DFT results

Calculations on Ge3 Nb4 Ni4 Si1 (I4mm) with r2SCAN yield an electronic density of states near the Fermi level (within about 0.4 eV) of 0.694 states/eV per atom. Calculations on Ge2 Pt3 Si1 Ti3 (P3m1) with PBEsol yield an average volume per atom of 17.1 Å3/atom.